r2SCAN+rVV10 run on alpha-cristobalite SiO2 (101) surface carrying 4.9 × 10¹⁴ single silanols/cm², band of the O-H stretch of weakly hydrogen-bonded OH bonded to Hf and Si (one mode per cell) at the reacting site after the step Ga-O-H* + HfCl4 → Ga-O-HfCl3* + HCl (earlier: GaMe3 binds at O-H and loses Me as CH4, then H2O replaces the grafted group's Me with OH, releasing CH4 (twice)), 1.6 nm² cell (remark: the product may have lower forms) finished: mean internuclear distance r of the bonds taking part in the stretch = 0.978 Å, Cartesian interatomic force constant along the bond = 42.8 eV/Å², H···O H-bond distance = 2.32 Å
rev-vdW-DF2 run on pristine Ir(111), band of the Ge-H stretch of GeH3 bonded to Ir (2 modes per cell) at the reacting site after the step GeH4 → GeH3* + H*, 1.0 nm² cell (remark: the product may have lower forms) finished: mean internuclear distance r of the bonds taking part in the stretch = 1.548 Å
rev-vdW-DF2 run on bare Ru(0001), band of the C-H stretch of CH3 bonded to N (the highest in wavenumber of 3 such; 2 modes per cell) at the reacting site after the step SiMe3* → SiMe2* + Me* (earlier: SiMe3(NMe2) dissociates at its bond to NMe2), 1.0 nm² cell (remark: the product may have lower forms) finished: mean internuclear distance r of the bonds taking part in the stretch = 1.109 Å
PBEsol run on (0001)-oriented β-Si3N4 with 6.0 NH2 and 6.0 NH surface species per nm², band of the antisymmetric Mo-C stretch of C bonded to Mo and O (3 modes per cell) at the reacting site after the step Mo(CO)6 → Mo(CO)5* + CO, 1.5 nm² cell (remark: the product may have lower forms) finished: mean internuclear distance r of the bonds taking part in the stretch = 2.027 Å
r2SCAN+rVV10 run on bare Mo(110), band of the C-H stretch of CH bonded to two C and Co (the higher in wavenumber of 2 such; 3 modes per cell) at the reacting site after the step CoCp(CO)2 → Co(C5H5)(CO)* + CO*, 1.1 nm² cell (remark: the product may have lower forms) finished: mean internuclear distance r of the bonds taking part in the stretch = 1.081 Å, Cartesian interatomic force constant along the bond = 34.1 eV/Å²
r2SCAN+rVV10 run on hydroxylated (-111) surface of monoclinic HfO2 with 2.3 terminal OH/nm² and 2.3 bridging OH/nm², band of the antisymmetric Hf-O stretch of O bonded to two Hf (one mode per cell) at the reacting site after the step O-H* + Hf(OMe)4 → O-Hf(OMe)3* + MeOH, 1.3 nm² cell (remark: the product may have lower forms) finished: mean internuclear distance r of the bonds taking part in the stretch = 1.927 Å, Cartesian interatomic force constant along the bond = 21.3 eV/Å², portion of the band attributable to the stated motion = 70 %
r2SCAN+rVV10 run on otherwise hydrogen-terminated Si(111) surface, band of the Si-H stretch of SiH bonded to three Si (one mode per cell) at the reacting site after the step SiH2Cl2(g) → SiH2Cl* + Cl* (at two neighbouring top atoms (bare Si and bare Si)), 1.2 nm² cell (remark: the product may have lower forms) finished: mean internuclear distance r of the bonds taking part in the stretch = 1.490 Å, Cartesian interatomic force constant along the bond = 16.3 eV/Å²
rev-vdW-DF2 run on hydroxylated α-Al2O3(0001) with a bridging OH density of 15.3 nm⁻², band of the O-H stretch of hydrogen-bonded OH bonded to two Al and Hf (2 modes per cell) at the reacting site after the step O-H* + HfBr4 → O-HfBr3* + HBr, 1.4 nm² cell (remark: the product may have lower forms) finished: mean internuclear distance r of the bonds taking part in the stretch = 1.000 Å
rev-vdW-DF2 run on amorphous InGaZnO4 surface model (OH coverage = 6.9 nm⁻²), band of the In-O stretch of OH bonded to Ga and In (mixed with the bend of OH bonded to Ga and In; one mode per cell) at the reacting site before the step O-H* + O-AlCl2* → (O)2AlCl* + HCl (earlier: AlCl3 monomer binds at O-H and loses Cl as HCl), 1.2 nm² cell (remark: one small patch, and a learned potential made the glass; other bonds also changed, which the equation doesn't show) finished: mean internuclear distance r of the bonds taking part in the stretch = 2.161 Å